crystal  space group  measured  functional  result
triclinic AgCd2F8Zn  P-1, no. 2  -  r²SCAN shifted to the HSE06 gap  RI at 589 nm (vibration direction 50° from b) 1.55; principal index of refraction at λ = 589 nm with vibration direction 33° from c 1.70; index of refraction at 42° to the a-axis for a wavelength of 589 nm 1.75
monoclinic BiIO3Te  P2_1/c, no. 14  -  r²SCAN+rVV10 shifted to the HSE06 gap  index of refraction at 28° to the a-axis for a wavelength of 589 nm 2.35; n_b(589 nm) 2.44; principal index of refraction at λ = 589 nm with vibration direction 43° from c 2.62
orthorhombic AgPPtS2  Cmc2_1, no. 36  -  r²SCAN shifted to the HSE06 gap  refractive index n_a at 589 nm 3.79; n_b(589 nm) 4.32; n_c(589 nm) 3.60
monoclinic BrCeCl3  C2/m, no. 12  -  r²SCAN+rVV10 shifted to the HSE06 gap  n_b(589 nm) 2.89; principal index of refraction at λ = 589 nm with vibration direction 16° from c 3.10; index of refraction at 57° to the a-axis for a wavelength of 589 nm 3.50
orthorhombic calcium magnesium silicide (CaMgSi)  Pnma, no. 62  -  r²SCAN shifted to the HSE06 gap  refractive index n_a at 589 nm 5.50; n_b(589 nm) 4.49; n_c(589 nm) 5.38
monoclinic Cl5CoPbRb  C2/c, no. 15  -  r²SCAN+U+rVV10 shifted to the HSE06 gap  refractive index n for 589 nm light polarised nearly normal to the b–c plane 1.79; principal index of refraction at λ = 589 nm with vibration direction 5° from c 1.82; n_b(589 nm) 1.82
monoclinic MgMoNa2O4  P2/m, no. 10  -  r²SCAN+U shifted to the HSE06 gap  index of refraction at 47° to the a-axis for a wavelength of 589 nm 1.79; principal index of refraction at λ = 589 nm with vibration direction 29° from c 1.97; n_b(589 nm) 2.02
LiAgS  Fddd  -  r²SCAN shifted to the HSE06 gap  refractive index n_a at 589 nm 2.53; n_b(589 nm) 2.53; n_c(589 nm) 2.44
C16H15NO3  P-1  -  r²SCAN+rVV10 shifted to the HSE06 gap  principal index of refraction at λ = 589 nm with vibration direction 43° from c 1.64; principal index of refraction at λ = 589 nm with vibration direction 57° from c 1.78; index of refraction at 34° to the a-axis for a wavelength of 589 nm 2.18
triclinic Ca3Fe2Mo2O12  P1, no. 1  -  r²SCAN+U shifted to the HSE06 gap  principal index of refraction at λ = 589 nm with vibration direction 52° from c 2.46; principal index of refraction at λ = 589 nm with vibration direction 39° from c 2.49; RI at 589 nm (vibration direction 38° from b) 2.57
tetragonal O6PtScTa  P4_2nm, no. 102  -  r²SCAN shifted to the HSE06 gap  real part of the refractive index at 589 nm with the electric field perpendicular to c 2.37; n_c(589 nm) 2.53
hexagonal caesium platinide (Cs2Pt)  P6_3/mmc, no. 194  -  r²SCAN shifted to the HSE06 gap+SOC  real part of the refractive index at 589 nm with the electric field perpendicular to c 3.50; n_c(589 nm) 3.75
rhombohedral BeBi2Fr4  R-3m, no. 166  -  r²SCAN+rVV10 shifted to the HSE06 gap  real part of the refractive index at 589 nm with the electric field perpendicular to c 2.92; n_c(589 nm) 3.81
monoclinic ordered Sn0.5Ge0.5S  P2_1/m, no. 11  -  r²SCAN+rVV10 shifted to the HSE06 gap  index of refraction at 15° to the a-axis for a wavelength of 589 nm 3.97; principal index of refraction at λ = 589 nm with vibration direction 16° from c 4.17; n_b(589 nm) 4.26
palmierite (lead potassium sulfate)  -  refractive index = 1.712 (palmierite, at 589 nm, in the basal plane), refractive index = 1.68 (palmierite, at 589 nm, along c)  r²SCAN shifted to the HSE06 gap  real part of the refractive index at 589 nm with the electric field perpendicular to c 1.74; n_c(589 nm) 1.73
Sr3Lu2O5Br2  I4/mmm  -  r²SCAN shifted to the HSE06 gap  real part of the refractive index at 589 nm with the electric field perpendicular to c 1.91; n_c(589 nm) 1.92